[r2SCAN+rVV10] α-cristobalite SiO2(101) at a single-silanol coverage of 4.9 groups/nm², etch step (*O)2Si(OH)2 + H2O(g) → (*O)Si(OH)3 + *OH (H2O breaking the Si-O back bond; once the site has reacted with 1 H2O), supercell cross-section 1.63 nm² (remark: charges from the smooth valence density): net charge of the gas-derived atoms at the transition state from Bader analysis = -0.05 e, Σq_Bader (gas-derived atoms, products adsorbed) = -0.07 e